r2SCAN on HSE06 geometries predicts that Al(Si)-Ni(i) in c-elemental silicon (charge 0, spin 1/2, about Cs symmetry, nucleus: Si with 4 Si at 2.34 to 2.36 Å, 4.48 Å from the atom with the most spin, mean of 2 alike) (remark: rough, as it's sensitive to the k-mesh; the isotropic part lacks core polarization) has an isotropic HFCC of ²⁹Si of -5.53 MHz and an anisotropic ²⁹Si hyperfine constant b (A∥ = a + 2b) of -2.43 MHz.